At the ωB97X-D3(BJ) level, gaseous SnMeF2 (name: difluoro(methyl)tin) shows a zero-point energy correction of 1.070 eV, a lowest vibrational frequency in the harmonic approximation of 68 cm^-1 and a highest vibrational frequency in the harmonic approximation of 3211 cm^-1.